First-principles data

Formula & Case & Method & Remark & ¹⁷O QCC (C_Q) [MHz] \\
\hline
amorphous InGaZnO4 & O atom (bonded to 2 In, 1 Ga and 1 Zn; 3.99 Å from the defect) at interstitial H (charge +1; as a hydroxyl; nearest metals In at 2.5 Å, In at 2.7 Å, In at 2.7 Å, Ga at 2.7 Å and Ga at 2.8 Å) & HSE06 on r2SCAN geometries & such values missed their lab check; a learned potential made the glass & -2.65 \\